Simulation summary

MgLaRu (P31m)
functional: HSE06
density of states within about 0.4 eV of the Fermi level: 0.448 states/eV per atom

Ti2Ga5 (P4/mbm), (100) surface, 18.1 Å film
functional: r2SCAN+SOC
density of states within about 0.2 eV of the Fermi level: 0.676 states/eV per atom

GaMg3Zn8 (Cm, No. 8), neutral B(i), periodic cell with 36 atoms
functional: LDA
density of states within about 0.4 eV of the Fermi level: 0.269 states/eV per atom

AgGa9Y2 (P4/mmm, No. 123), neutral V(Ga) (site 1 of 4), periodic cell with 24 atoms
functional: PBEsol
density of states within about 0.4 eV of the Fermi level: 0.373 states/eV per atom

Bi2Ca2Cd (Cmc2_1, No. 36)
functional: HISS
calculated band gap: 0.64 eV

GeO4Si (P2_1/c, No. 14)
functional: r2SCAN
hole mass (harmonic mean over directions): 1.283 m_e

Mg2LaPt2 (I4/mmm), (100) surface, 4.1 Å film
functional: r2SCAN+SOC
work function: 3.40 eV

InGaAs2 (R-3m), (11-20) surface, 5.8 Å film
functional: r2SCAN+SOC
remark: doubtful: it includes the strain energy of another functional's geometry
surface energy: 0.58 J/m²

ILiNi2O6 (R3, No. 146), neutral I(Li), relative to the pure elements, supercell of 40 atoms
functional: PBEsol
formation energy: 5.22 eV

Pb4CdTe5 (C2/m), Bi substituting for Pb (site 2 of 2), 1 in 12
functional: rev-vdW-DF2
remark: doubtful: it includes the strain energy of another functional's geometry
substitution energy: 0.87 eV

Ag4ZnCdGe2Se6Te2 (Pm)
functional: LDA
density of states within about 0.4 eV of the Fermi level: 0.297 states/eV per atom

Ba3Fe2MgO9 (P-3m1, No. 164), Ru(Fe), site fraction 1/6
functional: PBEsol
net spin moment of the cell: 0.000 μB
largest spin moment on one atom: 2.122 μB